DFT results

Experimentally, MgGeO3 (phase not stated) has a formation enthalpy of -1208.3 kJ/mol (298 K).
Task: estimate the HSE06+D3 result for MgGeO3 ilmenite.
Answer: formation energy from the elements -2.3 eV/atom

Task: estimate the HSE06 result for GdV2O4 in Pnma.
Answer: largest local moment 6.85 μB, net magnetization 0.00 T and magnetic energy difference ΔE = E_other − EFM (lowest-energy other order) -51 meV per magnetic atom

Task: estimate the LDA result for pyrochlore La2Hf2O7.
Answer: magnetization M 0.0 μB/atom

Task: estimate the r2SCAN result for the (010) surface of BaCd2O3 in Immm.
Answer: ionization potential (IP) 4.5 eV

Task: estimate the r2SCAN result for Ta13W3 in Amm2.
Answer: atomic volume 18 Å³/atom

Q: What does r2SCAN give for tetragonal NbMo2O6 in No. 136?
A: The magnetization M is 0.0 μB/atom.

Task: estimate the the Bethe-Salpeter equation for an X-ray absorption spectrum (on r2SCAN's bands) result for rhombohedral HgIn4P4S in No. 160.
Answer: BSE absorption cross-section at the first S K-edge peak 0.32 Mb

Experiment gives CaSnO3 (perovskite type, Pnma) a density of 5.572 g/cm³ (X-ray cell volume).
Q: What does r2SCANh give for ilmenite-type CaSnO3?
A: The calculated smallest direct gap is 5.02 eV, the crystallographic density Dx is 5.18 g cm⁻³ and the ΔE vs. competing phases is 16 meV atom⁻¹.